A free-standing (110) slab, 2.23 nm thick, of nickel monoaluminide (Pm-3m) (11 atomic layers thick, [1-10] transport direction, T = 300 K) was studied in r²SCAN (remark: not checked against measurements), where its ballistic-limit G/W equals 25.7 G₀/nm, its ballistic conductance per unit cross-sectional area equals 0.894 ×10¹⁵ S/m², its ballistic conductance per unit area relative to bulk equals 0.870 and its σ/σ_bulk (same constant τ) equals 0.758.
A free-standing (111) slab, 1.76 nm thick, of rhodium metal (Fm-3m) (8 atomic planes, ordered array of 8 F adatoms per nm² on the upper surface, at 300 K, current flow in the [10-1] direction) was studied in RPBE on rescaled r²SCAN geometries (remark: not checked against measurements), where its ballistic-limit G/W equals 35.5 G₀/nm, its ballistic conductance per unit cross-sectional area equals 1.55 ×10¹⁵ S/m², its ballistic conductance per unit area relative to bulk equals 0.685 and its σ/σ_bulk (same constant τ) equals 0.475.
Within PBEsol on rescaled r²SCAN geometries, a free-standing (100) slab, 0.55 nm thick, of iridium monosilicide (Pnma) (6-atomic-layer slab, both surfaces Si-terminated, unrelaxed spacing of 1.00 Å to the subsurface Ir layer, T = 300 K, transport along [010]) (remark: not checked against measurements) is found to have a ballistic-limit G/W of 3.52 G₀/nm, a ballistic conductance per unit cross-sectional area of 0.493 ×10¹⁵ S/m², a ballistic conductance per unit area relative to bulk of 0.711 and a σ/σ_bulk (same constant τ) of 0.410.
A free-standing 0.96 nm thick (100) film of Ir (Fm-3m) (5 atomic layers, 300 K, current along [011]) was studied in r²SCAN (remark: not checked against measurements), where its ballistic-limit G/W equals 20.8 G₀/nm, its ballistic conductance per unit cross-sectional area equals 1.67 ×10¹⁵ S/m², its ballistic conductance per unit area relative to bulk equals 0.832 and its σ/σ_bulk (same constant τ) equals 0.711.
Within RPBE on rescaled r²SCAN geometries, a free-standing 0.78 nm thick (111) film of RuAl (Pm-3m) (9 atomic layers, both faces Al-terminated, with 6.5 F atoms/nm² adsorbed in an ordered layer on the top face, 300 K, current along [10-1]) (remark: not checked against measurements) is found to have a ballistic conductance per width G/W at -0.2 eV relative to the Fermi level of 6.84 G₀/nm, a ballistic conductance per width G/W at -0.1 eV relative to the Fermi level of 5.75 G₀/nm, a ballistic conductance per width G/W at +0.1 eV relative to the Fermi level of 5.70 G₀/nm and a ballistic conductance per width G/W at +0.2 eV relative to the Fermi level of 5.69 G₀/nm.
A free-standing (100) slab, 1.24 nm thick, of cobalt disilicide (Fm-3m) (9 atomic layers thick, Si-terminated top and bottom, top side covered with 7.1 ordered Cl adatoms per nm², current in the [011] direction at 300 K) was studied in PBEsol on rescaled r²SCAN geometries (remark: not checked against measurements), where its ballistic-limit G/W equals 12.7 G₀/nm, its ballistic conductance per unit cross-sectional area equals 0.794 ×10¹⁵ S/m², its ballistic conductance per unit area relative to bulk equals 0.988, its σ/σ_bulk (same constant τ) equals 0.784 and its ballistic conductance normalised by that of the bare film for the same transport direction equals 0.921.
Within r²SCAN, a free-standing 0.23 nm thick (110) film of MoSi2 (I4/mmm) (1 atomic layer, 300 K, current along [1-10]) (remark: not checked against measurements; magnetic here, unlike the bulk, perhaps spuriously) is found to have a ballistic conductance per width G/W at -0.2 eV relative to the Fermi level of 4.47 G₀/nm, a ballistic conductance per width G/W at -0.1 eV relative to the Fermi level of 4.61 G₀/nm, a ballistic conductance per width G/W at +0.1 eV relative to the Fermi level of 5.13 G₀/nm and a ballistic conductance per width G/W at +0.2 eV relative to the Fermi level of 4.89 G₀/nm.
A free-standing (001) slab, 0.64 nm thick, of titanium disilicide (Fddd) (a shortest and c longest, 3 atomic planes, 5.1 ordered H adatoms per nm² on the top side, I ∥ [1-10] at 300 K) was studied in PBEsol on rescaled r²SCAN geometries (remark: not checked against measurements), where its ballistic conductance per width G/W at -0.2 eV relative to the Fermi level equals 3.85 G₀/nm, its ballistic conductance per width G/W at -0.1 eV relative to the Fermi level equals 3.26 G₀/nm, its ballistic conductance per width G/W at +0.1 eV relative to the Fermi level equals 3.41 G₀/nm and its ballistic conductance per width G/W at +0.2 eV relative to the Fermi level equals 4.57 G₀/nm.
A free-standing (110) slab, 0.67 nm thick, of tungsten (Im-3m) (3 atomic planes, ordered array of 7 H adatoms per nm² on the upper surface, at 300 K, current flow in the [001] direction) was studied in RPBE on rescaled r²SCAN geometries (remark: not checked against measurements), where its ballistic-limit G/W equals 9.26 G₀/nm, its ballistic conductance per unit cross-sectional area equals 1.06 ×10¹⁵ S/m², its ballistic conductance per unit area relative to bulk equals 1.17, its σ/σ_bulk (same constant τ) equals 0.810 and its ballistic conductance normalised by that of the bare film for the same transport direction equals 0.809.
Within RPBE on rescaled r²SCAN geometries, a free-standing (110) slab, 0.7 nm thick, of niobium (Im-3m) (3 atomic layers thick, [1-1-1] transport direction, T = 300 K) (remark: not checked against measurements) is found to have a ballistic conductance per width G/W at -0.2 eV relative to the Fermi level of 13.9 G₀/nm, a ballistic conductance per width G/W at -0.1 eV relative to the Fermi level of 12.9 G₀/nm, a ballistic conductance per width G/W at +0.1 eV relative to the Fermi level of 13.4 G₀/nm and a ballistic conductance per width G/W at +0.2 eV relative to the Fermi level of 13.4 G₀/nm.
A free-standing (10-10) slab, 0.84 nm thick, of molybdenum phosphide (P-6m2) (6 atomic layers thick, different top and bottom surfaces, ordered adsorption of N (9.7 atoms/nm²) on the P-terminated top only, conduction along [1-210] at 300 K) was studied in PBEsol on rescaled r²SCAN geometries (remark: not checked against measurements), where its ballistic-limit G/W equals 5.55 G₀/nm, its ballistic conductance per unit cross-sectional area equals 0.515 ×10¹⁵ S/m², its ballistic conductance per unit area relative to bulk equals 0.820, its σ/σ_bulk (same constant τ) equals 0.662 and its ballistic conductance normalised by that of the bare film for the same transport direction equals 0.698.
Within RPBE on rescaled r²SCAN geometries, a free-standing 0.64 nm thick (110) film of IrAl (Pm-3m) (3 atomic layers, with 7.9 Cl atoms/nm² adsorbed in an ordered layer on the top face, 300 K, current along [001]) (remark: not checked against measurements; the adsorbed atoms are so close that they probably repel and overlap) is found to have a ballistic-limit G/W of 6.98 G₀/nm, a ballistic conductance per unit cross-sectional area of 0.842 ×10¹⁵ S/m², a ballistic conductance per unit area relative to bulk of 2.44, a σ/σ_bulk (same constant τ) of 2.10 and a ballistic conductance normalised by that of the bare film for the same transport direction of 0.808.